Simulation summary

hybrid DFT (HSE06) predicts that FeNiSi in P-62m, #189 has a theoretical Eg of 0.00 eV.

DFT (r2SCAN) gives Fe2Co5 in P-1 an elastic modulus c11 of 401 GPa, an elastic modulus c12 of 99.8 GPa, an elastic modulus c13 of 104 GPa, an elastic modulus c22 of 371 GPa, an elastic modulus c23 of 130 GPa and an elastic modulus c33 of 368 GPa.

DFT (r2SCAN) gives Hf3Rh2Pd2 in C2/m a real relative permittivity (n² − k²) at 633 nm of 6.3 and an absorptive part ε2 of the complex permittivity for 633 nm light of 18.

DFT (r2SCAN) predicts that SrPd4Sn4 in I4/m, #87 has a lightness (L*) of 83, an a* coordinate in CIELAB color space of -1, a CIELAB yellow-blue coordinate b* of 4 and a CIELAB chroma C* of 4.

DFT (r2SCAN) gives Ti2NbPd in P4/mmm a N(EF) of 0.97 per eV per atom.

DFT (r2SCAN) gives ScTi2In in Ama2 an atomic volume of 20.1 A^3/atom.

r²SCAN+U predicts that Mn3Cr2Ti(PO4)6 in P1, #1 has an average Bader charge of Mn of 1.85 e, an average Bader charge of Cr of 2.00 e, an average Bader charge of Ti of 2.46 e, an average Bader charge of P of 3.89 e and an average Bader charge of O of -1.47 e.

DFT (r2SCAN) gives MnPt6Cu in Fm-3m, #225 an ε2 at 3 eV excluding the intraband (Drude) term of 12 and an ε2 at 5 eV excluding the intraband (Drude) term of 5.3.